Formula	Space group	Case	Theory	Energy of the lowest optically active exciton (with Eg from HSE06) [eV]
MgBr2	P-3m1	gap: HSE06	the Bethe-Salpeter equation (on r2SCAN's bands, from HSE06's gap)	5.18